V2PdCu intermetallic [P4/mmm, no. 123]; DFT-r2SCAN; room-temperature resistivity 28.0 micro-ohm cm
Ag2O3 (silver oxide) [Fdd2, no. 43], uniaxial strain ∥ [001]: +3%; DFT-HSE06; lowest optical-branch frequency at the BZ center (negative for an imaginary mode) 116.5 1/cm
Ga3AlSeTe5 [Cm]; vdW-DF2 (remark: doubtful: it includes the strain energy of another functional's geometry); ΔHf -0.36 eV/atom
YPt2Al3 intermetallic [P6/mmm, no. 191]; DFT-PBEsol; ab-plane ρ × λ 13.03 10⁻¹⁶ Ω m²; ρλ along the c-axis 13.78 10⁻¹⁶ Ω m²; νH 0.272; longitudinal sound velocity vl (polycrystalline) 5.189 km s⁻¹; transverse sound velocity vt of the polycrystalline aggregate 2.905 km s⁻¹; Debye temperature ΘD from the average sound velocity 372.8 K